DFT results

Q: What does r2SCAN+rVV10 on r2SCAN geometries give for an added Co atom in a-ZrO2 (q = +2, mean over supercells) (remark: not checked against measurements; a learned potential made the glass; a lower path may be missing)?
A: The barrier to migrate 10 Å from its lowest site is 2.93 eV.